Calculated properties

monoclinic AsP<sub>3</sub>Si<sub>2</sub>Zn<sub>2</sub> (No. 5) was studied in HSE06 with spin-orbit coupling, where its difference between the direct and fundamental band gaps (HSE06+SOC) equals 0.00 eV and its HSE06 band gap reduction due to spin-orbit coupling equals 0.02 eV.
Within HSE06 with spin-orbit coupling, hexagonal lithium barium arsenide (LiBaAs) (No. 187) is found to have a difference between the direct and fundamental band gaps (HSE06+SOC) of 0.00 eV and a HSE06 band gap reduction due to spin-orbit coupling of 0.02 eV.
Within HSE06 with spin-orbit coupling, rhombohedral Pb<sub>2</sub>SSe (No. 166) is found to have a difference between the direct and fundamental band gaps (HSE06+SOC) of 0.00 eV.
monoclinic barium arsenide (BaAs<sub>2</sub>) (No. 7) was studied in HSE06 with spin-orbit coupling, where its difference between the direct and fundamental band gaps (HSE06+SOC) equals 0.03 eV and its HSE06 band gap reduction due to spin-orbit coupling equals 0.01 eV.